DFT results

rhombohedral ordered Cd₀.₈Zn₀.₂Se [R3m] by r²SCAN+rVV10 and r²SCAN -> largest shear thickness coupling k2 1.6 %, largest clamped film e31f 0.22 C/m², largest harvesting figure 0.6 GPa